Simulation summary

Crystal, Symmetry, Case, Theory, Remark, Result
"InGaZnO4 (amorphous, low density, 4.75 g/cm³)", -, "In atom (bonded to 5 O; 3.79 Å from the defect) at interstitial H (charge -1; as H on metal; nearest metals In at 1.7 Å, In at 3.0 Å, Ga at 3.2 Å, In at 3.3 Å and Zn at 3.6 Å)", LAK on r2SCAN geometries, "such values missed their lab check, which had only other elements; a learned potential made the glass; usually not the lowest form at this charge", C_Q (e²qQ/h) of ¹¹⁵In 69 MHz
"Hf0.5Zr0.5O2:Dy (Pca2₁, 6.25% cation-site substitution, 1.56% of O sites vacant for charge balance)", -, "stress-free, one quasi-random Hf15Zr15Dy2O63 cell", HSE06 on r2SCAN+rVV10 geometries, not checked against measurements; 4f levels left out, theoretical band gap Eg (counting any defect levels) 4.9 eV
the gas-phase abstraction CuCl + H → Cu + HCl, -, -, transition-state theory with Eckart tunneling on CCSD(T)//ωB97X-D3(BJ), "not checked against measurements; in ωB97M-V at 300 °C it's limited by collisions, so only an upper bound; a large T1 diagnostic; overstated, as the saddle lies below the reactants; its basis overbinds saddles with such heavy atoms, so the barrier is probably too low", log10 of the high-pressure-limit rate constant (cm³ molecule⁻¹ s⁻¹) at 100 °C -8.7; log10 of the high-pressure-limit rate constant (cm³ molecule⁻¹ s⁻¹) at 200 °C -8.6; log10 of the high-pressure-limit rate constant (cm³ molecule⁻¹ s⁻¹) at 300 °C -8.6; log10 of the high-pressure-limit rate constant (cm³ molecule⁻¹ s⁻¹) at 400 °C -8.6
a-InZnO (In:Zn = 2:1), -, "O atom (bonded to 2 In and 3 Zn at 2.09 to 2.37 Å), defect-free, quenched sample 1", LAK on r2SCAN geometries, such values missed their lab check; a learned potential made the glass, oxygen-17 quadrupolar coupling C_Q -1.19 MHz
CH2C(C)C(C)CHO on Ru(0001), -, -, rev-vdW-DF2, -, closest C(ads)–Ru(surf) contact 1.98 Å; closest O(ads)–Ru(surf) contact 2.12 Å; length of the longest C-C bond within the adsorbed species 1.49 Å; d(C–O) in the adsorbate 1.33 Å
α-cristobalite SiO2(101) with 4.9 single silanols per nm², -, "band of the antisymmetric Hf-O stretch of O bonded to two Hf (mixed with the motion of the slab's own bonds; one mode per cell) at the reacting site after the step Hf-O-H* + HfCl4 → Hf-O-HfCl3* + HCl (earlier: HfCl4 binds at O-H and loses Cl as HCl, then H2O replaces the grafted group's Cl with OH, releasing HCl (three times)), 1.6 nm² cell", PBEsol, "such values missed their lab check in r2SCAN+rVV10; the product may have lower forms; less sure, as it couples to atoms that were held", harmonic wavenumber 681 cm^-1
periodic stack of TiO2 and ZrO2 (100) layers sharing one rutile lattice, -, "2 and 1 cation planes in turn, stress-free, space group Pnn2, the ideal rutile cell's axes", r2SCAN+rVV10, "not checked against measurements; the rutile cell can't hold a distortion that may lower it; the cell is polar, so this may be a frozen ferroelectric's response; undoped rutile TiO2 comes out much too soft", ionic polarization calculated from formal charges 21.4 μC cm⁻²
the aqueous cleavage of the Si-O bond of Si(OSiH3)F2-OSiH3 (a cluster model of SiO2) by HF2⁻, -, "3 further explicit waters, etchant at 1 mol/L, associative path", ωB97M-V/SMD//B3LYP-D4, this method missed its lab check, "reactant complex (RC) electronic energy relative to infinitely separated reactants -43.6 kJ mol⁻¹; electronic energy of the Si–F bond-forming first transition state with respect to the separated reactants -46.4 kJ mol⁻¹; electronic energy ΔE of the first intermediate (an adduct) with the separated reactants as zero -74.6 kJ mol⁻¹; electronic energy of the second transition state relative to the separated reactants (Si-F forms and 3 H transfers) -48.8 kJ/mol; ΔE_elec of INT2 (adduct) vs. separated reactants -87.3 kJ mol⁻¹; ΔE(IM3, adduct) relative to separated reactants -91.9 kJ mol⁻¹"
rock salt magnesium oxide, -, "substitutional Mn on the Mg site, neutral, 5 unpaired electrons", r2SCAN + T-matrix and Boltzmann transport, this method missed its lab check; leaves out scattering by the defect's spin or reorientation, defect density required to reduce the lattice thermal conductivity by 10% at 300 K 5.5e+19 per cm³
"bare CoSi2(111), ending in a Si-Co-Si trilayer", -, "O atom (bonded to O, and to Si of the surface; one of 2 alike) of intact adsorbed O2, coverage 0.91 per nm²", PBEsol ΔSCF on r2SCAN+rVV10 geometries, "its lab check passed, but had no case like this; at best metastable, as a reacted form is lower; a bond of the surface opens", "O 1s BE (vs. EF, one-point calibration to experiment) 530.90 eV"
gas-phase reaction [CuI]2 → 2 CuI, -, -, r2SCAN-D4//PBE0-D3(BJ), not checked against measurements, 298 K dissociation enthalpy 247.0 kJ mol⁻¹
YRu2Si2, I4/mmm, r2SCAN structure, HSE06, -, "specific Sharvin conductance, (001) plane 0.648 ×10¹⁵ S/m²; specific Sharvin conductance, (100) plane 0.484 ×10¹⁵ S/m²; specific Sharvin conductance, (110) plane 0.461 ×10¹⁵ S/m²; specific Sharvin conductance, (101) plane 0.518 ×10¹⁵ S/m²; specific Sharvin conductance, (111) plane 0.468 ×10¹⁵ S/m²"
the reaction TiI4(g) + 4 SiH2Cl2(g) → TiSi2(s) + 2 SiCl2(g) + 4 HCl(g) + 4 HI(g), -, -, rev-vdW-DF2, "this method missed its lab check, putting depositions too far uphill", reaction energy (electronic) 8.37 eV; reaction free energy at 200 °C with each gas at 1 bar 4.92 eV; reaction free energy at 300 °C with each gas at 1 bar 4.27 eV; reaction free energy at 400 °C with each gas at 1 bar 3.62 eV
2H-tungsten disulfide, "P63/mmc, no. 194", "substitutional N on the S site paired with substitutional N on the S site, 2H polytype, at the measured lattice, charge 0, atom: N with 3 W at 2.01 to 2.02 Å, part of the defect", HSE06 ΔSCF on r2SCAN geometries, such values missed their lab check, N 1s binding energy minus that of nitrogen substituting for sulfur in charge state -1 0.62 eV
gaseous AlH2(OH), -, name: dihydrido(hydroxo)aluminium, ωB97X-D3(BJ), -, zero-point vibrational energy 0.731 eV; lowest harmonic vibrational wavenumber 442 cm^-1; highest harmonic frequency ω_max 3965 cm^-1
wurtzite aluminum nitride, "P63mc, no. 186", "Al vacancy paired with an interstitial H atom, charge 0, Cs symmetry, local vibrational mode: the highest of 3, mainly a stretch of N-H", r²SCAN, the ground state's spin is unsure, "KE(defect H)/KE(mode) 0.94; modal KE fraction (N neighbour, 1.03 Å from defect H) 0.06; vibration angle of the defect's H atom with respect to the c-axis 71 degrees"
brookite TiO2 with 7 Ge for Ti in 8 formula units, -, "one quasi-random cell, stress-free, space group P1", r2SCAN+rVV10, not checked against measurements; the brookite cell's phonons weren't tested, average length of the bonds to germanium 1.889 Å; effective coordination number of Ge 6; average length of the bonds to titanium 1.938 Å; effective coordination number of Ti 5.9
bare Mo(110) surface, -, "reaction MoCl5 → MoCl4* + Cl* at a full inhibitor layer of trimethoxy(phenyl)silane (bound by SiPh(OMe)3 → SiC9H13O3* + ½ H2; 1.3 per nm²), 1.54 nm² cell, gas at 10 Pa", transition-state theory on r2SCAN+rVV10, not checked against measurements; an upper limit; with estimated vibrations, log10 of the reactive sticking probability at 400 °C 0.0
"TiN(111), with a full layer of F in the places of the next N", -, "HfCl4 adsorbed, 0.93 nm² cell, gas at 10 Pa", transition-state theory on rev-vdW-DF2//r2SCAN+rVV10, not checked against measurements, "log10(equilibrium coverage) of the molecularly adsorbed species at 250 °C, as a fraction of sites and with reactions neglected -9.9"
clean (001) surface of silicon with 2×1 periodicity, -, "reaction SiCl2(g) → SiCl2* (addition to dangling bonds; the Si atom bridges the two sites) at the two atoms of one dimer (bare Si and bare Si), 2.36 nm² cell", r2SCAN+rVV10, this method missed its lab check on barriers; no saddle was found, energy barrier measured from the start of the path 0.00 eV
perovskite-phase CaTiO3 with Y occupying 2 of the Ca sites and Al occupying 2 of the Ti sites in 8 formula units, -, "one quasi-random cell, stress-free, space group P1, pseudocubic axes a ≤ b ≤ c, single domain at 0 K and fixed strain", PBEsol, "the same calculation in r2SCAN+rVV10 missed its lab check; the perovskite cell's tilts and polarity may come from its cation order; the cell is polar, so this may be a frozen ferroelectric's response; r2SCAN+rVV10 overestimates undoped CaTiO3's permittivity", "ΔD/(ε0 ΔE) along a between E = ±1 MV/cm 72.7; induced polarization P_ind (1 MV/cm, E ∥ a, stiffer sense) 6.31 μC cm⁻²; energy storage density (ESD) at 1 MV/cm in the stiffer of the ±a directions 3.01 J/cm³; electric-field-induced polarisation at 1 MV/cm along the softer of the ±a directions 6.39 μC cm⁻²; energy storage density at 1 MV/cm along the a axis, in the softer sense 3.03 J/cm³"
ordered Hf0.5Zr0.5O2, "Pc, no. 7", "interstitial H atom paired with interstitial O, polar orthorhombic phase, Hf and Zr in alternate (001) planes, charge +1, on the O site with 2 Zr at 2.04 to 2.16 Å and 1 Hf at 2.13 Å", r²SCAN, such values missed their lab check, "initial-state O 1s BE shift vs. pristine bulk (one atom, 4.9 Å from defect center) 0.32 eV"
OH-terminated amorphous HfO2 (6.7 OH nm⁻²), -, "surface Hf atom (bonded to 6 O, and to N of the adsorbate; 3.2 Å below the adsorbate-free surface's top heavy atom) beside intact adsorbed NEt3, coverage 0.84 per nm²", PBEsol ΔSCF on r2SCAN+rVV10 geometries, "its lab check passed, but had no case like this; one small patch, and a learned potential made the glass; less sure for a transition metal in a compound", Hf 4f7/2 core-level shift with respect to the substrate line 0.23 eV
gaseous tfac, -, name: the neutral radical of the trifluoroacetylacetonato ligand, ωB97M-V//ωB97X-D3(BJ), -, "ΔE for cation relaxation from the neutral equilibrium structure to a rearranged structure -1.50 eV; ΔE_relax (anion, neutral geometry → anion geometry) -0.30 eV"
Mn at the Cu(111)/α-quartz SiO2(0001) coincidence interface with O-terminated SiO2, -, "one solute atom per 0.66 nm², matched at 4:1 surface cells, rotated by 0°, SiO2 strained by 2.8% and 2.8%", r²SCAN, "not checked against measurements; an idealized interface, with no sites tried inside the SiO2; the fracture surfaces are metastable; the conductor would break within itself first; the bare oxygen-rich face may have a lower form", free-surface segregation energy of a solute from a substitutional site in bulk Cu to the Cu fracture surface (negative if bound) -0.24 eV
amorphous In-Ga-Zn-O (In:Ga:Zn = 2:1:3), -, "O vacancy (charge +1; the missing O was bonded to 1 In and 2 Zn; nearest metals Zn at 1.5 Å, In at 2.0 Å, Zn at 2.6 Å, Zn at 3.3 Å and Zn at 3.4 Å)", HSE06, not checked against measurements; a learned potential made the glass; it may ionize in a larger cell, E(q) − [E(q+1) + E(q−1)]/2 (positive means charge state q is never stable) 0.79 eV
a-InZnO (In:Zn = 1:1), -, "O atom (bonded to 1 In and 2 Zn at 1.91 to 2.09 Å), defect-free, quenched sample 2", HSE06 on r2SCAN geometries, such values missed their lab check; a learned potential made the glass, oxygen-17 quadrupolar coupling C_Q 3.27 MHz
reaction Pt(CH3)3(Cp)* + H* → Pt(CH3)2(Cp)* + CH4* on Si-terminated PtSi(011) (axes b < a < c), -, -, rev-vdW-DF2, -, "dTS(Pt-C), breaking bond 2.50 Å; carbon-hydrogen distance in the activated complex (bond being formed) 1.59 Å; magnitude of the imaginary vibrational wavenumber at the saddle point, slab kept rigid 895 cm^-1; net Bader charge on the adsorbate in the activated complex -0.58 e; zero-point vibrational energy correction to the forward reaction barrier -0.07 eV"
hydroxylated α-Al2O3(0001) surface (15.3 bridging OH nm⁻²), -, "reaction O-HfCl3* + H2O → O-HfCl2(OH)* + HCl (co-reactant's ligand exchange; following O-H* + HfCl4 → O-HfCl3* + HCl; the grafted Hf is bonded to one O and two OH of the surface), 1.37 nm² cell", transition-state theory on RPBE//r2SCAN+rVV10, r2SCAN+rVV10 missed its lab check on barriers; the products lie above the transition state, "base-10 logarithm of the per-site rate (s⁻¹, per free site) of barrier crossing from the gas at 1 Torr and 100 °C 0.0; base-10 logarithm of the per-site rate (s⁻¹, per free site) of barrier crossing from the gas at 1 Torr and 200 °C 0.7; base-10 logarithm of the per-site rate (s⁻¹, per free site) of barrier crossing from the gas at 1 Torr and 300 °C 1.1; base-10 logarithm of the per-site rate (s⁻¹, per free site) of barrier crossing from the gas at 1 Torr and 400 °C 1.5; log k (base 10, s⁻¹) referenced to the adsorbed state, T = 100 °C 6.8; log k (base 10, s⁻¹) referenced to the adsorbed state, T = 200 °C 8.2"
amorphous In-Ga-Zn oxide (In:Ga:Zn = 1:3:6), -, "In atom (bonded to 5 O; 3.59 Å from the defect) at an O vacancy (charge +2; the missing O was bonded to 2 In, 1 Ga and 1 Zn; nearest metals In at 2.0 Å, Zn at 2.2 Å, Ga at 2.3 Å, In at 2.7 Å and Zn at 3.3 Å)", r²SCAN, "not checked against measurements; a learned potential made the glass; includes a lasting rearrangement of the glass; without the cell's charged background, about 0.2 eV higher per unit of positive charge; with the core hole its sign may differ", "initial-state contribution to the In 1s binding energy shift from the average over In atoms in the defect-free film -0.23 eV; initial-state contribution to the In 1s binding energy shift, referenced to the same atom with no defect present -0.17 eV"
Sr-doped tetragonal (P42/nmc) ZrO2 with Sr on 3.12% of cation sites and compensating vacancies on 1.56% of O sites, -, "clamped to the polar phase's (001) plane at -3% biaxial strain, in its own lowest orientation, one quasi-random Zr31SrO63 cell", r²SCAN, not checked against measurements, ⟨ε∞⟩ 5.00
SiCl3I adspecies on the Si termination of tetragonal WSi2(112), -, -, rev-vdW-DF2, this method missed its lab check, "Ead (negative = bound) -0.52 eV; formation energy relative to HCl(g), SiH4(g), HI(g) and H2(g) -3.52 eV"